Computed values

HSE06 on r2SCAN geometries gives a Ga atom (bonded to 4 O; 2.11 Å from the defect) at an O vacancy with two H 4.0 and 5.8 Å away (charge +2; as one H on metal and a hydroxyl; the missing O was bonded to 3 Ga; the metals nearest to the vacant site are Ga at 2.1 Å, Ga at 2.2 Å, Ga at 2.6 Å, Ga at 2.8 Å and Ga at 3.0 Å) in amorphous In-Ga-O with In:Ga = 1:5 (remark: such values missed their lab check; a learned potential made the glass; includes a lasting rearrangement of the glass; the sign means little, as η is near 1) a ⁷¹Ga quadrupole coupling C_Q (eQV_zz/h) of 21.0 MHz.
r²SCAN gives a Ga atom (bonded to 5 O; 3.98 Å from the defect) at an O vacancy (charge +2; the missing O was bonded to 2 Ga and 1 Zn; nearest metals Zn at 2.2 Å, Ga at 2.4 Å, Ga at 2.9 Å, Zn at 3.3 Å and Ga at 3.3 Å) in amorphous Ga-Zn oxide (Ga:Zn = 5:1) (remark: such values missed their lab check; a learned potential made the glass; includes a lasting rearrangement of the glass) a ⁷¹Ga quadrupole coupling C_Q (eQV_zz/h) of 7.3 MHz and an asymmetry ηQ of the quadrupole coupling tensor of 0.69.
HSE06 on r2SCAN geometries predicts that a Ga atom (with a share of the trapped electrons; neighbours O at 1.90, 1.92 and 1.94 Å; nearest metal Zn at 2.35 Å; 1.39 Å from the defect) at an O vacancy with one H 4.1 Å away (charge -1; as H on metal; the missing O was bonded to 2 Ga and 1 Zn; the metals nearest to the vacant site are Zn at 1.3 Å, Ga at 1.4 Å, Ga at 2.5 Å, Ga at 3.3 Å and Ga at 3.7 Å) in amorphous Ga-Zn-O with Ga:Zn = 2:1 (remark: such values missed their lab check; a learned potential made the glass; metals trap two of the electrons; includes a lasting rearrangement of the glass) has a ⁷¹Ga quadrupole coupling C_Q (eQV_zz/h) of -28.3 MHz and an asymmetry ηQ of the quadrupole coupling tensor of 0.12.
r²SCAN predicts that a Ga atom (bonded to 6 O; 3.10 Å from the defect) at interstitial H (charge -1; as H on metal; nearest metals Ga at 1.6 Å, Ga at 1.8 Å, Zn at 2.8 Å, Ga at 3.1 Å and In at 3.2 Å) in a-In–Ga–Zn–O with cation ratio In:Ga:Zn = 1:4:1 (remark: such values missed their lab check; a learned potential made the glass; usually not the lowest form at this charge) has a ⁷¹Ga quadrupole coupling C_Q (eQV_zz/h) of 13.0 MHz and an asymmetry ηQ of the quadrupole coupling tensor of 0.76.